DFT results

When the point defect Ga_{Si} in silicon carbodiimide nitride (No. 41) is calculated with r2SCAN with HSE06 band edges + a polaron self-interaction correction (remark: the host's gap may be too narrow; this method missed its lab check), the (0/−) thermodynamic transition level above the valence band edge is 1.38 eV and the (0/−) thermodynamic transition level below the conduction band edge is 4.40 eV.
We ran binary-encounter-Bethe (BEB) theory on Hartree-Fock orbitals with an ωB97M-V threshold on gaseous GaBr3(NHMe2) (name: tribromo(dimethylamine)gallium) (remark: not checked against measurements) and found that its total ionisation cross section σ_ion for 12 eV electrons is 0.923 Å², its total ionisation cross section σ_ion for 15 eV electrons is 3.92 Å², its total ionisation cross section σ_ion for 20 eV electrons is 8.94 Å², its total ionisation cross section σ_ion for 30 eV electrons is 15.6 Å², its total ionisation cross section σ_ion for 50 eV electrons is 20.8 Å² and its total ionisation cross section σ_ion for 70 eV electrons is 21.6 Å².
When Si(100)-(2×1) with one H on each dimer atom and adsorbed H2O2 (intact molecule, surface coverage 0.85 nm^-2) is calculated with r2SCAN+rVV10 (remark: at best metastable, as a reacted form is lower in r2SCAN+rVV10), the minimum non-bonding H···H separation, adsorbate to surface is 1.82 Å, the largest adsorption-induced change in O-H bond length is 0.006 Å and the largest-magnitude change in O-O bond length on adsorption (signed) is -0.002 Å.
We ran a collision-limit estimate on ωB97M(2)//PBE0-D3(BJ) on the gas-phase reaction La(NHMe)3 → La(NHMe)2 + NHMe (remark: not checked against measurements) and found that its upper limit of log10 k∞ (k∞ in s⁻¹) at 200 °C is -19.5, its upper limit of log10 k∞ (k∞ in s⁻¹) at 300 °C is -12.7 and its upper limit of log10 k∞ (k∞ in s⁻¹) at 400 °C is -7.9.
We ran rev-vdW-DF2 with HSE06 band edges on the point defect Na_{Ti} in tausonite (strontium titanate) (μi = μi(pure element) for every species) (remark: not checked against measurements) and found that its defect formation energy with EF halfway between the VBM and CBM is 7.77 eV and its stable charge state q at midgap EF is -3 e.
When a Ga atom (neighbours O at 1.86, 1.87, 1.87 and 1.88 Å; nearest metal Ga at 3.04 Å; 2.17 Å from the defect) at an O vacancy holding one H (charge 0; as H on metal; the missing O was bonded to 3 Ga; nearest metals Ga at 1.7 Å, Ga at 1.9 Å, Ga at 2.2 Å, In at 3.1 Å and Ga at 3.4 Å) in In-Ga-O in the amorphous phase (In:Ga at. ratio 1:5) is calculated with HSE06 on r2SCAN geometries (remark: a learned potential made the glass; this form is never the stable one in HSE06), the s-like net spin within the atom's PAW radius is 0.001 electrons, the p component of the local spin magnetization in the PAW sphere is -0.002 electrons and the atomic d spin population ρd within the PAW radius is 0.000 electrons.
When beta-LiAg (No. 221) ((001) single crystal, transport along [100], fully diffuse surface scattering (p = 0)) is calculated with r2SCAN + a Boltzmann size-effect model (remark: not checked against measurements; its bulk resistivity comes from a calculation that missed its lab check), the ρ_film (5 nm, 295 K) is 15.4 μΩ cm, the ρ_film (10 nm, 295 K) is 11.4 μΩ cm and the ρ_film (20 nm, 295 K) is 9.37 μΩ cm.
When the elementary step CH3CN* + * → CH2CN* + H* on Ni(111) is calculated with RPBE//rev-vdW-DF2 (remark: not checked against measurements), the reaction energy with each species adsorbed separately is 0.54 eV.
When a free-standing (101) film of 4 cation layers cut from tetragonal (P42/nmc) HfO2 (indexed on a 3.6 × 3.6 × 5.2 Å cell, bare) is calculated with HSE06 on r2SCAN+rVV10 geometries (remark: not checked against measurements), the specific surface energy (mean of both faces) is 1.20 J/m², the energy measured from that of the bulk P21/c monoclinic structure is 572.5 meV per cation, the parent bulk phase energy with the monoclinic (P21/c) bulk set to zero is 154.7 meV per cation and the magnitude of the vacuum-level step across the film is 0.00 eV.
When the Ag solute atom at the (111) surface of platinum (No. 225) (unreconstructed stepped (332) surface, 12.8 Å wide terraces, close-packed B steps with triangular microfacets, one step-edge Pt replaced by Ag every 8.3 Å along the edge) is calculated with DFT-PBEsol, the Δz above the unrelaxed step-edge atoms is 0.13 Å, the lateral offset from the unrelaxed step edge toward the lower terrace is -0.09 Å and the minimum Ag-Pt distance is 2.80 Å.
We ran ωB97M-V//r2SCAN+rVV10 with a CCSD(T) cluster correction on the reaction GeH4(g) + H* → GeH3* + H2(g) (exchange with a surface group; the molecule's Ge atom gives one of its own H atoms to the leaving group, and takes the surface's) at a surface Si atom on H-covered Si(001)-2×1, with one C atom just under the site (2.36 nm² surface cell) (remark: not checked against measurements) and found that its adsorption energy of the reactant before it reacts (negative values mean binding) is -0.27 eV, its ΔE_rxn from the separated reactants to the separated products is -0.26 eV, its reaction energy from separated reactants to adsorbed products, before desorption is -0.32 eV and its desorption energy of the gas-phase product is 0.06 eV.
We ran dielectric-dependent range-separated hybrid r2SCAN on SH on Se's site in free-standing monolayer 2H-MoSe2 (remark: such values missed their lab check) and found that its (+/0) thermodynamic transition level above the valence band edge is 1.47 eV, its (+/0) thermodynamic transition level below the conduction band edge is 0.96 eV, its (+1/0) charge transition level relative to the vacuum level is -4.51 eV, its (0/−) thermodynamic transition level above the valence band edge is 2.30 eV, its (0/−) thermodynamic transition level below the conduction band edge is 0.14 eV and its (0/-1) charge transition level relative to the vacuum level is -3.69 eV.
We ran r2SCAN with half a core hole on an O atom (neighbours In at 2.07 Å (which has 5 O), Zn at 2.13 Å (5 O), In at 2.22 Å (5 O), In at 2.27 Å (5 O)) in low-density a-InGaZnO4 (ρ = 4.75 g/cm³) (quenched structure 1, no defects, broadening of 1 eV, energy axis shifted so the ZnO peak matches experiment) (remark: such values missed their lab check; a learned potential made the glass) and found that its O K-edge absorption onset at a cross section of 0.25 Mb is 531.12 eV, its spectral centroid Ec of the oxygen K-edge absorption in the range 528 to 548 eV is 538.42 eV, its X-ray absorption peak energy Ep (O K edge, 1st of 4 peaks) is 533.1 eV, its absorption peak position E_peak at the O K edge (peak 2 of 4) is 538.0 eV, its O K-edge XAS peak energy E_peak (3rd of 4) is 542.5 eV and its O K-edge XANES peak energy (peak 4 of 4) is 545.4 eV.
We ran LAK on r2SCAN geometries on a Zn atom (bonded to 4 O; 3.66 Å from the defect) at an O vacancy holding one H (charge +1; as H on metal; the missing O was bonded to 1 In, 1 Ga and 2 Zn; nearest metals Ga at 1.7 Å, In at 2.2 Å, Zn at 2.9 Å, Zn at 3.0 Å and Zn at 3.0 Å) in non-crystalline In–Ga–Zn oxide with [In]:[Ga]:[Zn] = 3:1:2 (remark: such values missed their lab check; a learned potential made the glass; includes a lasting rearrangement of the glass) and found that its zinc-67 quadrupolar coupling C_Q is 17.8 MHz.
We ran TASK on r2SCAN geometries on oxygen-doped GaAs (F-43m) with a dopant concentration of 3.4×10²⁰ atoms/cm³ (1.56% of the arsenic replaced) (periodic neutral impurities, r2SCAN lattice of the undoped host, spin-orbit coupling neglected) (remark: not checked against measurements; one dopant per cell can't show mixed charge states) and found that its number of free carriers each dopant contributes to the host bands is 0.00.
When gaseous borazine is calculated with binary-encounter-Bethe (BEB) theory on Hartree-Fock orbitals with an ωB97M-V threshold (remark: not checked against measurements), the peak electron-impact TICS is 12.1 Å² and the electron kinetic energy at the ionisation cross-section peak (E_peak) is 78 eV.